Computed values

Within r2SCAN on HSE06 geometries, N on Si's site next to interstitial O in diamond cubic Si (Fd-3m) (charge 0, spin 1/2, about C1 symmetry, nucleus: Si with 4 Si at 2.35 to 2.36 Å, 3.74 Å from the atom with the most spin) (remark: the isotropic part lacks core polarization) is found to have a ²⁹Si isotropic hyperfine coupling constant of -35.2 MHz and an axial component b of the ²⁹Si hyperfine tensor (A∥ = a + 2b) of -4.14 MHz.